Simulation summary

Compound, Space group, Case, Functional, Remark, Result
interstitial O in amorphous In-Zn oxide (In:Zn = 5:1), -, "at a site where it rests at charge 0 as a peroxide ion, with O bonded to Zn at 1.95 Å, In at 2.36 Å, and O bonded to Zn at 2.12 Å, In at 2.15 Å", r2SCAN, "a learned potential made the glass; not checked against measurements, and a related check on crystals missed; the RPA puts such levels lower in energy; one site in one model", (2-/0) level's depth below the conduction band minimum 0.26 eV
"excess Ru atom dissolved in methylated organosilicate (SiCOH), one –CH3 per Si", -, "charge state -1, averaged over the lowest-energy site in each cell", r2SCAN, the glass is a bond-switching model, net atomic charge of Ru from Bader analysis -0.06 e; total spin moment of the cell 1 μB
TiN, Fm-3m, "(111) surface, 17.1 Å slab, relaxed in the 1×1 cell, cut between atomic planes 1.22 Å apart, with N outermost on one side and Ti on the other, on the side cut with Ti outermost, for the N atom 1.12 Å below the outermost atom", r2SCAN, r2SCAN probably overstates the clean faces' magnetism, outward relaxation relative to the bulk-terminated position 0.02 angstrom; lateral displacement relative to the bulk-terminated position 0.00 angstrom; QTAIM atomic charge -1.93 e; nearest N–Ti separation 2.058 angstrom; local magnetic moment 0.01 μB
Al3Sc, -, "B step (close-packed, with a triangular microfacet) on the (111) surface, L12 structure, unreconstructed, one layer high, from the vicinal (221) surface with terraces 8.3 Å wide, lowest-energy edge termination in PBEsol at midway chemical potentials, whose least coordinated atom is Sc with 7 neighbours, with 0.33 more Sc atoms per period than the crystal and its terraces would have, mean over the Al atoms with 9 neighbours within 3.46 Å", PBEsol, -, displacement Δz from the ideal bulk site along the outward normal of the vicinal surface 0.11 angstrom; average bond length change relative to bulk 0.3 %
the gas-phase reaction Al(CH3)2F → Al(CH3)F + CH3, -, -, ωB97M(2)//PBE0-D3(BJ), not checked against measurements, reaction enthalpy at 298 K 352.5 kJ mol⁻¹
gaseous C4F10, -, name: decafluorobutane, binary-encounter-Bethe (BEB) theory on Hartree-Fock orbitals with an ωB97M-V threshold, not checked against measurements; its ionization threshold is unsure, electron-impact TICS at 200 eV 13.3 Å²; electron-impact TICS at 500 eV 9.11 Å²; electron-impact TICS at 1000 eV 5.90 Å²
MoSi2, I4/mmm, "C11b structure, in shear on (001) along [110], other stresses relaxed", r2SCAN, -, ε⊥ (normal to the slip plane) at shear strain γ = 21% 1.9 %; ε⊥ (normal to the slip plane) at shear strain γ = 24.5% 3.0 %; ε⊥ (normal to the slip plane) at shear strain γ = 26.2% 3.7 %; ε⊥ (normal to the slip plane) at shear strain γ = 28% 5.8 %
a Si dangling bond (backed by three N) with added H near the interface of SiO2 on Si3N4 (model 2), -, 5.4 Å into the amorphous Si3N4 from interface 1, HISS, one site in one model; the defect moves or rebonds away from this site; a lower structure may be missing; not checked against measurements, "energy gain on capture of a free H atom (positive if bound), Fermi level at the centre of the a-Si3N4 gap 2.95 eV; energy released on binding a free H atom, with the Fermi level at the conduction-band minimum of amorphous Si3N4 0.32 eV"
"heavily bismuth-doped SiGe (F-43m, 1.5×10²¹ dopant atoms/cm³ on 6.25% of the silicon sites)", -, "atomically ordered alloy, neutral dopants on a regular lattice, r2SCAN cell of the dopant-free crystal, SOC off", TASK on r²SCAN geometries, not checked against measurements, Fermi level position above the conduction band edge of the undoped host in the rigid-band approximation (RBA) at the same electron count 0.369 eV; rigid-band density of states at the Fermi level of the undoped host at the same electron concentration 6.4e+21 per eV per cm³
"bare NiSi(010), in the setting Pnma, whose b is the shortest axis", -, "surface Si atom (bonded to 4 Ni and Si, and to Cl of the adsorbate; 0.1 Å above the adsorbate-free surface's top heavy atom; one of 2 alike) beside reacted Cl2 (split into 2 × Cl (on Si)), coverage 0.89 per nm²", r²SCAN+rVV10, "the thin slab distorts; the surface is metastable, as it has a lower form; other products may be lower", shortest Si–Ni bond length 2.26 angstrom; longest Si–Ni bond length 2.44 angstrom; bonded Si–Si distance 2.48 angstrom; Si–Cl bond length to the adsorbate 2.09 angstrom
rhombohedral GaInZnO4, R3m, interstitial P, HSE06, this charge state isn't settled, nearest-neighbor P-O distance (charge state +5) 1.52 angstrom; nearest-neighbor P-O distance (charge state +3) 1.63 angstrom
pristine rutile TiO2(110), -, surface O atom (bonded to 2 Ti; level with the surface's top heavy atom; one of 6 alike), PBEsol ΔSCF on r²SCAN+rVV10 geometries, -, binding energy Eb of the oxygen 1s level with respect to the vacuum level on a scale anchored to one measured peak 535.47 eV; O 1s binding energy shift relative to the substrate peak -0.65 eV
"SiH4 adsorbed on fluorinated α-Al2O3(0001), with 15.3 bridging F per nm²", -, "coverage 0.73 per nm², intact", r²SCAN+rVV10, -, "min. nonbonded d(Si···F), Si in adsorbate, F in surface 3.54 angstrom; largest change in Si–H bond distance upon adsorption 0.001 angstrom"
α-cristobalite SiO2(101) with 4.9 single silanols per nm², -, "N atom (bonded to 2 C and Al; accepting an H bond from O; one of 2 alike) of intact adsorbed Al(NMe2)3, coverage 0.61 per nm²", HSE06 ΔSCF on r²SCAN+rVV10 geometries, "its lab check passed, but had no case like this; at best metastable, as a reacted form is lower", N 1s XPS peak position on a binding-energy scale zeroed at the adsorbate-free surface's vacuum level and calibrated with one measured line 403.59 eV
wurtzite AlN with Zn on 12.5% of the cation sites and W on 4.17% of the cation sites, -, "stress-free, one quasi-random Al40Zn6W2N48 cell", r2SCAN, -, static dielectric constant perpendicular to c at fixed strain 8.97; clamped static relative permittivity along the c axis 11.14
aqueous cleavage of the Sn-O bond of Sn(CH3)(OH)2-OSn(OH)2CH3 (a cluster model of a tin-oxo resist) by two HF, -, "3 more waters included explicitly, 1 mol dm⁻³ etchant with its components already associated, metal first takes up the new ligand", LC-ωPBE-D3(BJ)/SMD//B3LYP-D4, "this method missed its lab check; no saddle was found, so a constrained structure stands in for it; includes the metal's uptake of water; the metal may hold too few waters; forms with a further bridge, which can be much lower, were left out", "relative Gibbs energy of the third transition state (Sn-F bond formation, 25 °C, separated reactants = 0) -17.6 kJ mol⁻¹"
"Y–Sn pair (neutral atoms, isolated)", -, "lowest state found, E(AB) − E(A) − E(B)", scalar-relativistic CCSD(T), not checked against measurements, interaction energy ΔE_int at 1.5 Å 34.10 eV; interaction energy ΔE_int at 1.6 Å 23.04 eV; interaction energy ΔE_int at 1.8 Å 10.08 eV; interaction energy ΔE_int at 2 Å 3.791 eV; interaction energy ΔE_int at 2.2 Å 0.758 eV; interaction energy ΔE_int at 2.4 Å -0.698 eV
single Co adatom on the Ta(110) surface whose outermost layer is one-quarter Sn, -, -, PBEsol, the same calculation in r2SCAN+rVV10 missed its lab check on metal adatoms; functionals disagree on its spin; the added element's arrangement is assumed, "adatom adsorption energy E_ads (gas-phase atom as zero, negative if bound) -5.171 eV"
monoclinic HfO2, -, "Ce on the Hf site, μi = μi(pure element) for every species", r²SCAN with HSE06 band edges, not checked against measurements, defect formation enthalpy with the Fermi energy at midgap 1.19 eV; favoured charge state with the Fermi energy at the middle of the band gap 0.00 e
normal Si-Si linkage near the interface of Si-lattice-matched strained Si0.75Ge0.25(001) with SiO2, -, "1.6 Å into the Si0.75Ge0.25 from interface 1, total charge 0, reaction: Si-Si + HF → Si-F + H-Si", r2SCAN, one path at one site in one model; not checked against measurements, forward reaction barrier 1.95 eV
the gas-phase dissociation TaH2F → TaHF + H, -, -, B2GP-PLYP-D3(BJ)//ωB97X-D3(BJ), not checked against measurements; a ground state's spin is unsure, BDE at 0 K 3.28 eV
single Ag atom on free-standing monolayer 1H-WSe2 with one Se of the top layer substituted by O, -, -, r²SCAN+rVV10, not checked against measurements, "Ea for penetration of the sheet from above, from the landing site 4.41 eV; ΔE‡ for upward passage through the sheet, relative to the landing site on the lower face 4.31 eV"
Si(110) surface with its remaining dangling bonds terminated by H, -, "reaction SiH2Cl2(g) → SiHCl2* + H* (dissociative adsorption) at two bonded surface atoms (bare Si and bare Si), 1.25 nm² supercell", transition-state theory on HSE06-D3(BJ)//r²SCAN+rVV10, r2SCAN+rVV10 missed its lab check on barriers, "decadic logarithm of the rate per available site in 1/s, from the gas phase over the barrier, at 1 Torr and 400 °C 2.4; decadic logarithm of the rate per available site in 1/s, from the gas phase over the barrier, at 1 Torr and 600 °C 2.1; decadic logarithm of the rate per available site in 1/s, from the gas phase over the barrier, at 1 Torr and 800 °C 2.0; decadic logarithm of the rate per available site in 1/s, from the gas phase over the barrier, at 1 Torr and 1000 °C 1.9; log10(k/s⁻¹) from the adsorbed state at 400 °C 9.4; log10(k/s⁻¹) from the adsorbed state at 600 °C 9.9"
orthorhombic IrSi, Pnma, "O diffusing interstitially, highest-lying saddle configuration for diffusion in 3D, oxygen neighboured by 1 Si and 1 Ir, host silicon dislodged from lattice sites", r2SCAN, "rough, from a coarse k-mesh", relaxation volume ΔV_rel 13.0 Å³